{"compound": "alpha-cristobalite SiO2(101) with 4.9 surface OCH3 sites/nm²", "system": "reaction OMe* + SiMe3(NMe2) → NMe2* + SiMe3(OMe) (SiMe3(NMe2) = (dimethylamino)trimethylsilane), 1.63 nm² supercell, gas pressure 10 Pa", "method": "transition-state theory on r2SCAN+rVV10", "remark": "this method missed its lab check on sticking probabilities; a lower, reacted state exists", "Arrhenius activation energy at 250 °C, relative to the adsorbed state [eV]": 1.76, "log10(ν / s⁻¹) of the reaction out of the adsorbed state at 250 °C": 8.8, "log10 of the rate constant from the adsorbed state in s⁻¹ at 250 °C": -8.2, "log10 of the reverse rate constant in s⁻¹ at 250 °C": -8.1, "lg of the reactive collision probability at the surface at 250 °C": -22.2}
{"compound": "amorphous Si3N4 with 4.3 NH2 and 4.3 NH per nm², carrying the product of N-H* + MoOF4 → N-MoOF3* + HF", "system": "reaction MoOF3* + H2 → MoHOF2* + HF, 1.16 nm² cell, gas at 10 Pa", "method": "transition-state theory on rev-vdW-DF2//r2SCAN+rVV10", "remark": "not checked against measurements; an unconfirmed saddle; its edge-sharing tetrahedra may be unusually reactive; one patch of a glass that a learned potential made; the slab has a lower form; with estimated vibrations", "Arrhenius activation energy at 250 °C, relative to the adsorbed state [eV]": 1.54, "log10 of the rate constant from the adsorbed state in s⁻¹ at 250 °C": -2.9, "log10 of the reverse rate constant in s⁻¹ at 250 °C": 7.5, "lg of the reactive collision probability at the surface at 250 °C": -16.0}